Task: estimate the DFT (r2SCAN) result for monoclinic Y<sub>2</sub>NiIr<sub>2</sub> [C2/c].
Answer: small-sphere absorption in water over the 400–700 nm range 16 μm²/μm³ and small-sphere absorption in water over the 700–1350 nm range 4.6 μm²/μm³

Task: estimate the DFT (r2SCAN) result for YMg8Ag4 [I4/mmm].
Answer: ε<sub>2</sub>^inter(0.5 eV) 145, ε<sub>2</sub>^inter(0.75 eV) 58, ε<sub>2</sub>^inter(1 eV) 32, ε<sub>2</sub>^inter(1.25 eV) 19, ε<sub>2</sub>^inter(1.5 eV) 12 and ε<sub>2</sub>^inter(2 eV) 11